Bi2FeInO6 (Pc) / r²SCAN+U / volume: 13.3 Å³ per atom